r2SCAN meta-GGA gives O_Si in silicon (Si) (charge -1, C2v symmetry, local vibrational mode: the highest of 2, an asymmetric Si-O-Si stretch) a harmonic vibrational frequency of 893 cm-1, a vibrational wavenumber in the harmonic approximation using a cell with 64 sites and a single k point of 878 cm-1 and a harmonic frequency ω with the defect oxygen atom labeled as ¹⁸O instead of ¹⁶O of 854 cm-1.